[DFT-HSE06] BiSbTe3 in P2/m, substitutional B on the Te site (B_Te), ordered alloy, 2n site, 1 Sb + 2 Bi nearest neighbours at a mean 3.04 Å (remark: this charge state isn't settled): minimum B–Te interatomic distance in charge state -1 = 2.28 angstrom, Δr(B) from the lattice site, q = -1 = 0.36 angstrom, minimum B–Te interatomic distance in charge state -3 = 2.25 angstrom, Δr(B) from the lattice site, q = -3 = 0.48 angstrom